Simulation summary

- Ag3PO4 in Pmn21, conduction-band electrons: r²SCAN + SOC (remark: The undoped crystal's own electrons and holes change the coefficient by 10 μV/K or more up to 10¹⁸ per cm³ at 600 K and up to 10¹⁹ at 900 K, and the second set's often at heavier doping and lower temperature too. Those values hang on the gap, and on giving electrons and holes the same relaxation time. r2SCAN usually makes a gap too narrow. HSE06 gives these bands a gap of 1.85 eV) largest ratio of power factor to scattering time at room temperature 2.7 ×10¹⁰ W/(m K² s), largest ratio of power factor to scattering time at 600 K 7.5 ×10¹⁰ W/(m K² s), largest ratio of power factor to scattering time at 900 K 14 ×10¹⁰ W/(m K² s)